Task: estimate the r²SCAN result for CoRbH3 (space group P6_3/mmc).
Answer: states at the Fermi level per eV per atom of its element (Co 3d) 0.11 and states at the Fermi level per eV per atom of its element (H 1s) 0.032

Q: What does r²SCAN+rVV10 give for C15H30O4 (space group P1)?
A: The elastic constant (C24) is 4.0 GPa, the elastic constant (C25) is 2.8 GPa, the elastic constant (C26) is 0.1 GPa, the elastic constant (C34) is 2.2 GPa, the elastic constant (C35) is -2.2 GPa and the elastic constant (C36) is 4.3 GPa.

Task: estimate the r²SCAN+rVV10 result for K3TlPu2Se6 (space group C2/m).
Answer: mean electron mass 11.00 m_e

Task: estimate the r²SCAN+rVV10 result for SrAg5Te4 (space group Immm).
Answer: resistivity times mean free path along worst axis 66.3 ×10⁻¹⁶ Ω m²